With RPBE on r²SCAN geometries, we obtain for Bi on W's site in amorphous Ni55W45 (mean over sites) (remark: not checked against measurements; a learned potential made the glass; only 1 site gave a value; sites were chosen for an easy hop of the host's atom) a binding energy with an adjacent tungsten vacancy, positive when binding is favorable of 1.04 eV.